First-principles data

* monoclinic Cu2CdSiS3Se [Cm, no. 8]: DFT-PBEsol (remark: without LO-TO splitting) top optical phonon 488 cm-1
* monoclinic In4SSe5 [C2/m, no. 12]: DFT-PBEsol (remark: without LO-TO splitting) top optical phonon 215 cm-1